Simulation summary

1. Ca3Pd2Ag7 (C2/m, #12), neutral hydrogen interstitial defect (H_i), pure-element reservoirs, 36-atom supercell: HSE06 hybrid DFT (remark: doubtful: it includes the strain energy of another functional's geometry) defect formation enthalpy ΔH_f -0.05 eV
2. Al5PSb4 (Imm2, #44), neutral antimony-on-aluminum antisite (Sb_Al) (next to 2 P and 2 Sb), pure-element reservoirs, 70-atom supercell: r2SCAN meta-GGA defect formation enthalpy ΔH_f 1.54 eV
3. ZnIn2GeO6 (R3), neutral Cu interstitial, 40-atom cell, from the pure elements: r²SCAN+D3(BJ)+SOC (remark: doubtful: it includes the strain energy of another functional's geometry) defect formation enthalpy ΔH_f 3.97 eV
4. FeCo2Pt (P4/mmm, #123), neutral iron monovacancy (V_Fe), pure-element reservoirs, 32-atom supercell: PET-OMat-S (machine-learned potential) defect formation enthalpy ΔH_f 1.97 eV
5. Y2LuAlO6 (R-3, #148), neutral hydrogen interstitial defect (H_i), pure-element reservoirs, 30-atom supercell: DFT-LDA (remark: doubtful: it includes the strain energy of another functional's geometry) defect formation enthalpy ΔH_f 2.63 eV
6. Nb11W (Immm, #71), neutral niobium monovacancy (V_Nb) (site 5 of 5), supercell size: 36 atoms, chemical potential limit: Nb-rich: HSE06 hybrid DFT (remark: doubtful: it includes the strain energy of another functional's geometry) defect formation enthalpy ΔH_f 3.37 eV
7. Fe7Co (Pmmm, #47), neutral iron monovacancy (V_Fe) (site 1 of 5), supercell size: 32 atoms, chemical potential limit: Co-rich: DFT (PBEsol) defect formation enthalpy ΔH_f 2.47 eV
8. MoCoGe4 (Pmc2_1, #26), neutral molybdenum monovacancy (V_Mo), pure-element reservoirs, 24-atom supercell: r2SCAN meta-GGA defect formation enthalpy ΔH_f 1.65 eV
9. In3PAsSb (P-4m2, #115), neutral indium self-interstitial (In_i), pure-element reservoirs, 24-atom supercell: DFT (PBEsol) (remark: doubtful) defect formation enthalpy ΔH_f 1.52 eV
10. Hf5SSe9 (P3m1, #156), neutral selenium monovacancy (V_Se) (site 3 of 9), pure-element reservoirs, 45-atom supercell: rVV10 defect formation enthalpy ΔH_f 3.52 eV
11. PuCo2Si2 (Fmmm), neutral Si vacancy, 30-atom cell, from the pure elements: DFT (PBEsol) defect formation enthalpy ΔH_f 3.78 eV
12. IrRh2Ni5 (I4/mmm, #139), neutral rhodium-on-iridium antisite (Rh_Ir), pure-element reservoirs, 32-atom supercell: DFT (PBEsol) defect formation enthalpy ΔH_f 0.09 eV
13. Tc2P3 (C2/m, #12), neutral phosphorus monovacancy (V_P) (site 3 of 3), supercell size: 30 atoms, chemical potential limit: P-rich: r²SCAN+rVV10 (remark: doubtful: it includes the strain energy of another functional's geometry) defect formation enthalpy ΔH_f 2.16 eV
14. Y3IrPdAgIn3 (P3), neutral In vacancy, 27-atom cell, from the pure elements: DFT (PBEsol) defect formation enthalpy ΔH_f 1.28 eV
15. NaCaIrH6 (F-43m, #216), neutral iridium monovacancy (V_Ir), pure-element reservoirs, 72-atom supercell: MACE-MPA-0 (machine-learned potential) defect formation enthalpy ΔH_f 7.94 eV
16. Sr5Pd2Sn (Fmmm, #69), neutral tin self-interstitial (Sn_i), pure-element reservoirs, 32-atom supercell: HSE06 hybrid DFT (remark: doubtful: it includes the strain energy of another functional's geometry) defect formation enthalpy ΔH_f -0.44 eV
17. Ca2RhPdN (P4/mmm), neutral Ca-on-Pd antisite, 40-atom cell, from the pure elements: PET-OMat-S (machine-learned potential) defect formation enthalpy ΔH_f 0.66 eV
18. Sn3Ge4C (P3m1, #156), neutral carbon monovacancy (V_C), pure-element reservoirs, 32-atom supercell: DFT (PBEsol) (remark: doubtful) defect formation enthalpy ΔH_f -2.51 eV
19. Hf2TaSSe5 (P3m1), neutral Se vacancy (site 5 of 5), 36-atom cell, from the pure elements: SevenNet-0 (machine-learned potential) (remark: doubtful: it includes the strain energy of another functional's geometry) defect formation enthalpy ΔH_f 2.78 eV
20. SrCa2Ag9 (C2/m, #12), neutral calcium self-interstitial (Ca_i), pure-element reservoirs, 36-atom supercell: r2SCAN meta-GGA defect formation enthalpy ΔH_f 1.91 eV
21. HfTa5Mo6 (Immm, #71), neutral hafnium-on-tantalum antisite (Hf_Ta) (site 1 of 3), pure-element reservoirs, 24-atom supercell: r2SCAN meta-GGA defect formation enthalpy ΔH_f 0.59 eV
22. Y8As4PSe3 (R-3m, #166), neutral yttrium monovacancy (V_Y) (next to 3 As, 1 P and 2 Se), pure-element reservoirs, 32-atom supercell: DFT-LDA (remark: doubtful: it includes the strain energy of another functional's geometry) defect formation enthalpy ΔH_f 4.03 eV
23. NbWS3Te (Pm, #6), neutral niobium-on-tungsten antisite (Nb_W), pure-element reservoirs, 36-atom supercell: r²SCAN+SOC (remark: doubtful: it includes the strain energy of another functional's geometry) defect formation enthalpy ΔH_f -1.07 eV
24. BePbZn6S8 (Cm, #8), neutral beryllium-on-zinc antisite (Be_Zn) (site 1 of 6), pure-element reservoirs, 32-atom supercell: r2SCAN meta-GGA defect formation enthalpy ΔH_f -0.01 eV